{"formula": "ScBiSb₂Se₆", "sg": "Cm", "case": "2D sheet, 1L nanosheet", "xc": "HSE06+D3", "cleavage energy [J m⁻²]": 0.23}
{"formula": "TaPt₂", "sg": "Immm", "xc": "PET-MAD-S 1.6 (machine-learned potential)", "arithmetic mean of the Voigt and Reuss shear moduli [GPa]": 104.8, "polycrystalline Young's modulus (Hill) [GPa]": 271.1, "polycrystalline Poisson's ratio ν (Hill average)": 0.294, "v_L (polycrystal) [km s⁻¹]": 4.239, "polycrystalline transverse sound velocity [km s⁻¹]": 2.290, "elastic Debye temperature θ_D [K]": 303.1}
{"formula": "ordered Sn₀.₁Si₀.₄Ge₀.₅", "sg": "R3m", "case": "neutral Ge vacancy defect (site 2 of 5), 30 atoms/cell", "xc": "DFT (r2SCAN)", "average displacement of first-nearest-neighbor atoms away from the defect site [Å]": -0.621, "maximum host-atom displacement [Å]": 2.167}
{"formula": "CuGaSn₂O₆", "sg": "R3", "xc": "hybrid DFT (HSE06)", "remark": "doubtful: the average over energy may be far from the value at the Fermi level itself, and can even change the other way", "near-Fermi-level density of states (DOS, window half-width ≈ 0.4 eV) [states/eV per atom]": 0.302}
{"formula": "BaEu₃H₄Cl₄", "sg": "I4mm", "xc": "hybrid DFT (HSE06)", "cell volume per atom [Å3/atom]": 20.3}
{"formula": "rhombohedral BaTiO3", "sg": "R3m", "case": "Rh substituting for Ti, 1 in 7", "xc": "DFT (PBEsol)", "total magnetization of the cell [μ_B]": 1, "largest atomic spin magnetic moment [μ_B]": 0.472}
{"formula": "MgBi2", "sg": "C2/m", "case": "neutral Bi vacancy (12-fold site), 36-atom cell, Bi-rich", "xc": "r2SCAN+SOC", "remark": "doubtful: it includes the strain energy of another functional's geometry", "defect formation energy [eV]": -0.03}
{"formula": "YB₂C₂", "sg": "I4/mcm", "case": "(101) facet, 10.6 Å thick", "xc": "DFT (r2SCAN)", "WF [eV]": 3.08}
{"formula": "MgSeO4", "sg": "I-4", "xc": "DFT-LDA", "remark": "doubtful", "orientationally averaged effective hole mass (harmonic average) [m0]": 8.992}
{"formula": "AlBN₂", "sg": "P-4m2", "case": "(100) facet, 7.0 Å thick", "xc": "hybrid DFT (HSE06)", "ionisation energy [eV]": 6.33}
{"formula": "Nb₂W₃Mo₄", "sg": "P-3m1", "case": "(10-10) facet, 7.7 Å thick", "xc": "mBEEF", "WF [eV]": 4.03}
{"formula": "Al₂BPAs₂", "sg": "P3m1", "case": "(11-20) facet, 7.5 Å thick", "xc": "DFT (PBEsol)", "conduction band minimum below the vacuum level [eV]": 4.48}